Calculations on GaNiRhZn (space group F-43m, cubic) with PBEsol yield a density of states within about 0.2 eV of the Fermi level of 0.510 states/eV per atom and a mean Fermi velocity of 4.545 10⁵ m/s.